First-principles data

Formula & System & Functional & Remark & Initial-state O 1s core-level binding energy shift relative to the O average in the defect-free film [eV] & Initial-state O 1s core-level shift (CLS) from the same atom's binding energy in the pristine structure [eV] \\
\hline
InGaZnO$_4$ in the amorphous state & O atom (bonded to 2 In and 1 Ga; 3.92 Å from the defect) at an O vacancy holding two H (charge 0; as two H on metals; the missing O was bonded to 3 In and 1 Zn; nearest metals In at 1.8 Å, Zn at 2.0 Å, In at 2.2 Å, In at 2.6 Å and Ga at 3.5 Å) & r²SCAN & not checked against measurements; a learned potential made the glass; includes a lasting rearrangement of the glass; with the core hole its sign may differ & -0.20 & 0.14 \\